Computed values

WC predicts that the (110) surface of ScAg2Al (Fm-3m) (9.2 Å film) has a DOS within ~0.2 eV of E_F of 0.553 states/eV per atom.

DFT-r2SCAN gives Y4MgZnS8 (F-43m) an a-axis lattice constant of 11.05 Å.

DFT-PBE predicts that L21 MnAu₂Al(110) surface (9.0 Å film) has a mean nearest-neighbor separation of 2.758 Å, a film thickness (nucleus to nucleus) of 6.928 Å and a smallest interatomic separation of 2.744 Å.

PET-OMAD-S (machine-learned potential) gives a neutral Se antisite on the S site (site 2 of 2) in Zn₆S₂Se₃Te (P3m1, no. 156) (36-atom cell, from the pure elements) an energy of formation of 0.21 eV.